Calculations on MnCrSe2 (P-3m1, No. 164) with PBE (remark: not the ground state) yield an atomic volume of 18.5 Å³ per atom.
Calculations on a sheet of PtSnZr2Se8 (+1.6% uniaxial strain along the shortest lattice vector, other dimensions fixed) with LDA yield an average nearest-neighbor distance of 2.562 angstrom, a height difference Δz between the highest and lowest atoms of 3.196 angstrom, a shortest bond length from Pt to its first coordination sphere of 2.504 angstrom and a longest Pt bond length in the first coordination shell of 2.544 angstrom.